Calculations on vanadium (V, which isn't a vacancy) on Si's site in α-quartz SiO2 in P3221 (charge -1, spin 1, about C2 symmetry) with DD-PBE0 on HSE06 geometries yield a net spin on all the O atoms of 0.15 electrons, a net spin on all the Si atoms of 0.01 electrons and a net spin on all the V atoms of 1.83 electrons.